First-principles data

Na3LaTa4O12 (Im-3)
functional: phonons alone in r2SCAN, at 300 K
mean free path of conduction electrons at 300 K with the r2SCAN meta-GGA: 10.2 nm

Ba<sub>2</sub>Fe<sub>4</sub>OS<sub>5</sub> (Pmm2, No. 25)
functional: r2SCAN
volume: 21.6 Å3/atom

RbCu2SiS2F3 (P-4), (100) surface
functional: r2SCAN
specific surface energy: 0.58 J/m2

Sr4CdSi7 (Fmm2)
functional: r2SCAN
theoretical density: 3.84 g/cm³
decomposition energy (negative if stable): 32 meV per atom
atomisation energy per atom: 3.81 eV/atom
density of states at the Fermi energy: 0.35 per eV per atom

BiAs (R3m)
functional: r2SCAN+rVV10
theoretical density: 8.46 g/cm³
decomposition energy (negative if stable): -46 meV per atom
atomisation energy per atom: 2.85 eV/atom
density of states at the Fermi energy: 0.02 per eV per atom

zirconium tin selenide (ZrSn<sub>2</sub>Se<sub>4</sub>) (Pbam, No. 55), temperature: 900, bands: hse06, carriers: electrons, doping: 19
functional: strained cells' levels (r2SCAN, without spin-orbit coupling)
deformation potential constant E<sub>1</sub> for electrons: 1.0 eV

Ga<sub>3</sub>AlSb<sub>2</sub>As<sub>2</sub> (P-4m2, No. 115)
functional: r2SCAN+rVV10
magnetic moment: 0.00 Bohr magnetons per atom

ZnSb<sub>3</sub>O<sub>8</sub> (Immm, No. 71)
functional: r2SCAN
smallest principal plasma frequency ħω_p: 2.78 eV
ratio of the two largest principal plasma energies (smaller/larger): 0.91
flat-surface solar absorptance: 69 %
light transmittance τ<sub>v</sub> of a layer of thickness 10 nm under daylight illumination: 93 %
plasmonic quality factor −ε<sub>1</sub>/ε<sub>2</sub> at 633 nm: 0.00
reflectivity R(λ = 633 nm): 3 %

ScIn5Se3S6 (P63cm)
functional: r2SCAN+rVV10, without spin-orbit coupling, averaged at 300 K, over all directions
average effective mass of holes: 0.91 m_0

yttrium bismuth oxide (Y<sub>2</sub>Bi<sub>2</sub>O<sub>7</sub>) (P2<sub>1</sub>, No. 4)
functional: derived from AMSET without the carriers' screening of phonons (r2SCAN's bands fitted to HSE06's, with spin-orbit coupling), and from the phonons' Boltzmann equation (r2SCAN)
peak p-type ZT at 900 K with the lattice thermal conductivity scaled from 300 K: 0.020

cobalt nickel silicide (CoNiSi) (C2/m, No. 12)
functional: r2SCAN
G: 71 GPa
Young's modulus (Y): 191 GPa

ScTi4C4O (P42/m)
functional: r2SCAN
ΔE<sub>f</sub>: -1.46 eV/atom